Calculated properties

crystal	case	method	remark	Bader charge of O (ground state) [e]	Bader charge of O (with the core hole, counting its charge) [e]
dried amorphous SiO2 substrate with exposed, strained silicon sites and 1.4 × 10¹⁴ free OH groups per cm²	surface O atom (bonded to 3 Si; 3.7 Å below the adsorbate-free surface's top heavy atom) beside reacted CO2 (inserted into a surface Si-O bond), coverage 0.69 per nm²	r2SCAN on r2SCAN+rVV10 geometries	one small patch, and a learned potential made the glass; the surface is metastable, as it has a lower form; other products may be lower	-1.66	-0.98